DFT results

DD-PBE0 on HSE06 geometries predicts that the (Sc_{Hf}–Si_{Hf}) defect complex in monoclinic hafnium oxide [P2_1/c, no. 14] (charge -2, spin 1/2, about C1 symmetry, nucleus: O with 3 Hf at 2.07 to 2.13 Å, 2.8 Å from the atom with the most spin) has a ¹⁷O A_iso of -42.1 MHz, an electron–nuclear dipolar coupling constant T for ¹⁷O (A∥ = A_iso + 2T) of -4.21 MHz, a ¹⁷O quadrupole coupling constant of 0.99 MHz and a spin density integrated over the atom's Voronoi cell of 0.049 electrons.
DD-PBE0 on HSE06 geometries gives Hf on Al's site next to interstitial H in theta-Al2O3 [C2/m] (charge +1, spin 1/2, on the Al site with 6 O at a mean 1.93 Å, about Cs symmetry, nucleus: O with 1 H at 1.09 Å and 3 Al at 1.83 to 2.01 Å, 1.09 Å from the atom with the most spin) (remark: this charge is never the stable one) a ¹⁷O A_iso of -168 MHz, an electron–nuclear dipolar coupling constant T for ¹⁷O (A∥ = A_iso + 2T) of -21.3 MHz, a ¹⁷O quadrupole coupling constant of -3.71 MHz and a spin density integrated over the atom's Voronoi cell of 0.130 electrons.